DFT (r2SCAN) gives Al2Cu2IrNiTi2 (P-4m2) a bare Drude plasma energy of 3.21 eV, a lowest of the three principal unscreened plasma energies of 3.08 eV, a lowest plasmon energy of 16.79 eV, an opaque-surface solar absorptance α_sol of 48 %, a visible transmittance T_vis at a film thickness of 10 nm of 26 % and a width of the hyperbolic frequency range of 0.00 eV. hybrid DFT (HSE06) gives C12H16CaCl2N4O4 (C2/c) a calculated direct gap Eg^dir of 4.84 eV and a calculated Eg^SOC of 4.84 eV.